First-principles data

PBEsol on HSE06 geometries run on wurtzite GaN (P6_3mc), point defect Ga_N, charge -1, spin 1/2, about Cs symmetry, nucleus: Ga with 3 N at 1.93 to 1.96 Å and 1 Ga at 2.26 Å, 2.26 Å from the atom with the most spin (remark: the isotropic part lacks core polarization) finished: isotropic ⁶⁹Ga hyperfine coupling a = 548 MHz, axial ⁶⁹Ga hyperfine coupling b (A∥ = a + 2b) = 51.1 MHz
PBEsol on HSE06 geometries run on InGaZnO4 (P2/m), point defect Pt_Ga, Ga and Zn ordered in rows, charge 0, spin 1/2, about Cs symmetry, nucleus: Ga with 5 O at 1.88 to 2.14 Å, 5.46 Å from the atom with the most spin (remark: the isotropic part lacks core polarization) finished: isotropic ⁶⁹Ga hyperfine coupling a = 22.6 MHz, axial ⁶⁹Ga hyperfine coupling b (A∥ = a + 2b) = 0.45 MHz
PBEsol on HSE06 geometries run on beta-Ga2O3 (C2/m), C_O-H_i pair, charge 0, spin 1/2, on the O site with 3 Ga at a mean 1.91 Å, about Cs symmetry, nucleus: Ga with 5 O at 1.94 to 2.08 Å and 1 C at 2.09 Å, 2.09 Å from the atom with the most spin, mean of 2 alike (remark: this charge is never the stable one; the isotropic part lacks core polarization) finished: isotropic ⁶⁹Ga hyperfine coupling a = 171 MHz, axial ⁶⁹Ga hyperfine coupling b (A∥ = a + 2b) = 23.3 MHz
DFT-HSE06 run on 3C-GaP, point defect H_i, charge 0, spin 1/2, about C3v symmetry, nucleus: Ga with 4 P at 2.35 to 2.38 Å and 1 H at 2.53 Å, 3.9 Å from the atom with the most spin, mean of 3 alike (remark: this charge is never the stable one; the isotropic part lacks core polarization) finished: isotropic ⁶⁹Ga hyperfine coupling a = 241 MHz, axial ⁶⁹Ga hyperfine coupling b (A∥ = a + 2b) = 8.33 MHz
DFT-HSE06 run on zincblende GaAs, point defect v_Ga, charge -2, spin 1/2, about C3v symmetry, nucleus: Ga with 4 As at 2.45 to 2.46 Å, 6.21 Å from the atom with the most spin, mean of 3 alike (remark: sensitive to the k-mesh; the isotropic part lacks core polarization) finished: isotropic ⁶⁹Ga hyperfine coupling a = 4.28 MHz, axial ⁶⁹Ga hyperfine coupling b (A∥ = a + 2b) = 2.80 MHz